Calculated properties

[DFT-PBEsol] Pd3Pt5 (I4/mmm): volume = 15 A^3/atom
[MACE-MPA-0 (machine-learned potential)] WMo (C2/m): volume = 16 A^3/atom